DFT results

HSE06 predicts that Si on an outer site of N in free-standing monolayer WSi2N4 (remark: depends on the cell's size; not checked against measurements) has a formation energy when neutral (from diamond-structure Si and N2 gas) of 5.40 eV.
detailed balance with unit sticking on RPBE//rev-vdW-DF2 predicts that AlF adsorbed on Al-terminated γ-TiAl(110) (remark: the same calculation in rev-vdW-DF2 missed its lab check on binding energies) has a log10 of the thermal desorption rate constant k_des in s⁻¹ at 200 °C of -3.8, a log10 of the thermal desorption rate constant k_des in s⁻¹ at 300 °C of -0.5 and a log10 of the thermal desorption rate constant k_des in s⁻¹ at 400 °C of 1.8.
LAK on r2SCAN geometries gives an In atom (bonded to 4 O; to 5 O without the defect; 2.40 Å from the defect) at an O vacancy holding two H (charge 0; as two H on metals; the missing O was bonded to 2 In and 2 Zn; nearest metals Zn at 1.9 Å, Zn at 2.3 Å, In at 2.4 Å, In at 2.6 Å and Zn at 2.7 Å) in amorphous InZnO_x (In/Zn = 1/3) (remark: such values missed their lab check, which had only other elements; a learned potential made the glass; includes a lasting rearrangement of the glass) a quadrupole coupling constant C_Q of ¹¹⁵In of -157 MHz.
r2SCAN + Boltzmann transport with a constant mean free path predicts that Sr7Au3 (P6_3mc) (structure optimized with r2SCAN) (remark: this method missed its lab check; the bands' parts of the mean Hall coefficient nearly cancel, so unequal scattering could change even its sign) has a Hall carrier density at 295 K from the absolute value of the average Hall coefficient of 2.13 ×10²² cm⁻³ and a Hall mobility per nanometre of carrier mean free path (T = 295 K) of 0.735 cm²/Vs.
rev-vdW-DF2 on r2SCAN+rVV10 geometries predicts that the reaction P-O + HCl → P-Cl + H-O of one molecule with one P-O bond in phosphosilicate glass with one P to eight Si (modelled as Si32P4O74) (at one 1.56 Å bond picked as typical, with the attacked P bonded to 4 O, and the leaving O to 1 P and 1 Si at an angle of 144° to the bond) (remark: not checked against measurements; the glass is a bond-switching model) has an insertion energy of the intact molecule from the gas phase to a site beside the bond in the empty glass of -0.43 eV.
DD-PBE0 on r2SCAN geometries predicts that an extra Li atom in amorphous Si2N2O (charge +1, Fermi level at mid-gap, mean over cells' lowest sites) (remark: not checked against measurements; a learned potential made the glass; the guest binds to a flaw of the glass in some cells) has an E_sol (ref. free Li atom) of -3.21 eV.
r²SCAN gives the bcc Mo Σ11[1-10](113) symmetric tilt GB (remark: not checked against measurements) a separation work of 4.60 J/m2.
ωB97M-V//ωB97X-D3(BJ) predicts that the gas-phase electron-impact dissociative ionization V(O)H3 + e⁻ → O⁺ + VH3 + 2e⁻ (remark: not checked against measurements; unsure, as CCSD(T) disagrees) has a minimum energy thermochemically required for the reaction at 0 K of 19.59 eV.